harmonic transition-state theory on rev-vdW-DF2 predicts that NH2* + O* → NH* + OH* on Si-terminated tetragonal WSi2(112) (remark: this method missed its lab check on barriers; the surface itself rearranges) has a log10 of the forward rate constant in s⁻¹ at 200 °C, per site at unit coverages of 0.9, a log10 of the forward rate constant in s⁻¹ at 300 °C, per site at unit coverages of 2.8 and a log10 of the forward rate constant in s⁻¹ at 400 °C, per site at unit coverages of 4.1. harmonic transition-state theory on r2SCAN+rVV10//rev-vdW-DF2 gives the reaction Rh(acac)(CO)2* → Rh(CO)2* + acac* on Rh(111) precovered with 10.2 O per nm² (1.57 nm² cell, acac: acetylacetonate) (remark: the same calculation in rev-vdW-DF2 missed its lab check on clean surfaces' barriers; a lower path may have been missed; the slab's lower magnetic state isn't used; may be too fast, as any rise to the separated fragments isn't counted) a log10 of the rate constant of the forward reaction in s⁻¹ at 200 °C of 10.9, a log10 of the rate constant of the forward reaction in s⁻¹ at 300 °C of 11.3 and a log10 of the rate constant of the forward reaction in s⁻¹ at 400 °C of 11.6.